Computed values

With PET-MAD-S 1.6 (machine-learned potential), we obtain for Mg8Pt4Pd2ZnAu (P2/m) an incompressibility of 95 GPa. Calculations on K2SrMnV2O8 (P-3m1) with PET-OMat-S (machine-learned potential) yield an incompressibility of 62 GPa. With MACE-MPA-0 (machine-learned potential), we obtain for MgYRh2Ge2 (P-3m1) an incompressibility of 100 GPa. Calculations on HfZrAg (P4/mmm) with PBEsol yield an incompressibility of 119 GPa.